First-principles data

- V2Mo2C3 (space group C2/m), dilute Ir solute: r²SCAN heat of solution of iridium on the molybdenum sublattice 1.55 eV, ΔH_sol(Ir on Mo site) at saturation 2.15 eV, Ir_Mo defect relaxation volume ΔV_rel -0.5 Å3